According to hybrid DFT (HSE06), Cl on C's site next to interstitial O in 4H-SiC (P63mc) (4H polytype, charge 0, spin 1/2, on the quasi-cubic site of C, about Cs symmetry, nucleus: C with 4 Si at 1.87 to 1.89 Å, 4.34 Å from the atom with the most spin, mean of 2 alike) has an isotropic HFCC for ¹³C of 32.0 MHz, an axial component b of the carbon-13 hyperfine tensor (A∥ = a + 2b) of 1.07 MHz, a Voronoi spin population of the atom of 0.014 electrons, a s contribution to the site's PAW-sphere spin magnetisation of 0.004 electrons and a PAW-sphere p spin population of the atom of 0.006 electrons.

At the CCSD(T)//ωB97X-D3(BJ) level, the gas-phase dissociative electron attachment e⁻ + RuBr2 → RuBr + Br⁻ (remark: not checked against measurements) shows a thermochemical threshold Eth(0 K) of 0.14 eV.